Calculated properties

We ran MACE-MPA-0 (machine-learned potential) on Al₅As₂Sb₃ in R3̄m, #166 and found that its bulk modulus is 61 GPa.
When VAl₃O₄Cl₄ in Fmm2, #42 is calculated with BEEF-vdW, the energy of formation is -2.30 eV per atom.
We ran r²SCAN on Y2ScGaN in P4/mmm and found that its lattice constant a is 4.734 Å, its lattice constant c is 4.408 Å, its density is 5.152 g/cm³ and its mean distance to the nearest neighbour is 2.475 Å.
When Sn₂ZrS₆ in C2/m, #12 is calculated with optB86b-vdW, the mean electron mass is 0.66 electron masses.
When Au₂Pt₂Mo in P3̄m1, #164 is calculated with GGA-PBEsol, the lowest optical phonon at the zone centre (negative if imaginary) is 33.13 cm⁻¹.
When SnY₂La₄SiC₂ in I4/mmm, #139 is calculated with PET-MAD-S 1.6 (machine-learned potential), the energy of formation is -0.55 eV per atom.
We ran HSE on Zr8CoNi3 in P422 and found that its density of states within about 0.4 eV of the Fermi level is 0.769 states/eV per atom, its highest zone-centre vibration of the computed cell is 203.0 cm⁻¹ and its energy of mixing from Zr2Co and Zr2Ni in the I4/mcm structure is 5.230 meV/atom.
We ran DFT-LDA on CrCu₂S₄ in P4̄2m, #111 ((001) biaxial strain, ε_∥ = +2%, ε_⊥ = 0) and found that its energy relative to the unstrained cell is 6.015 meV/atom and its mean in-plane stress, positive in tension is 2.777 GPa.
When W₂Ti in Fd3̄m, #227 is calculated with MS1, the energy of formation is 0.00 eV per atom.
When InLiNa₂Br₂Cl₄ in P1, #1 (+0.8% strain applied along the [100] axis) is calculated with r²SCAN, the volume is 26.6 Å³ per atom.
We ran OFR2 on AuCo in P4/nmm, #129 and found that its net moment is 0.87 μB per atom.
We ran GGA-PBEsol on Y₂TeSeF₂ in C2/m, #12 (+1% isotropic strain within the (010) plane) (remark: without LO-TO splitting) and found that its top optical phonon is 429 cm⁻¹.